We ran r²SCAN on MnAl6Si2 (P-62m) and found that its bulk modulus is 92 GPa.

When Sr3Pb(CO3)4 (R32) is calculated with r2SCAN shifted to the HSE06 gap + SOC, the refractive index at 589 nm (E ⊥ c) is 1.76 and the refractive index n in the crystallographic c direction at λ = 589 nm is 1.59.

When LaY5Sc2 (Pbam) is calculated with r²SCAN, the total magnetic moment per atom is 0.00 Bohr magnetons per atom.

We ran r2SCAN+rVV10 on Rb3CePu2S6 (C2/m) and found that its Ce atomic magnetic moment μ(Ce) is 1.01 μ_B and its Pu atomic magnetic moment μ(Pu) is 4.74 μ_B.

We ran r²SCAN on Sr2Pd4ZnSn3 (P-4m2) and found that its N(E_F) is 0.48 per eV per atom.

We ran r2SCAN+rVV10 shifted to the HSE06 gap on Cs3BaGe2Br9 (P-3m1) and found that its n_∞ is 2.03, its ion-clamped dielectric constant is 4.12, its index of refraction at 589 nm is 2.17, its Δn (long-wavelength limit) is 0.005, its birefringence Δn at 589 nm is 0.015 and its Abbe number (ν_d) is 8.0.

When Ba2Sr2Pd (P4/mmm) is calculated with r²SCAN, the maximum ρλ over the transport axes is 34.0 ×10⁻¹⁶ Ω m².

We ran r²SCAN on Li2Sc2ZrSe6 (C2/m) and found that its electron effective mass is 0.60 m0.

We ran HSE06 on TaPd2Se3 (P21/m) and found that its computed E_gap is 0.00 eV.

We ran r²SCAN on ordered Mg0.5Zn0.5WN2 (P-3m1) and found that its E(VB) − E(VB−1) is 0.95 eV.

We ran r²SCAN on BaZnSn4 (Cmcm) and found that its unscreened plasma frequency is 3.59 eV, its √⟨v_F²⟩ is 6.13 ×10⁵ m/s, its ρ_0λ product is 25.5 ×10⁻¹⁶ Ω m², its smallest intraband plasma frequency is 2.02 eV, its largest principal plasma frequency is 4.43 eV and its product of resistivity and electron mean free path along the most favourable axis is 16.1 ×10⁻¹⁶ Ω m².

We ran r²SCAN on GdFe4P12 (Im-3) and found that its Gd 5d orbital occupancy per atom is 2.3, its occupied Gd 5d band centre relative to E_F is -4.40 eV, its Gd 4f orbital occupancy per atom is 7.1, its occupied Gd 4f band centre relative to E_F is -5.05 eV, its Fe 3d orbital occupancy per atom is 7.1 and its occupied Fe 3d band centre relative to E_F is -1.45 eV.